At the PBEsol level, Sr2Ag2AsPb in #187 shows a volume per atom of 26.6 Å^3/atom.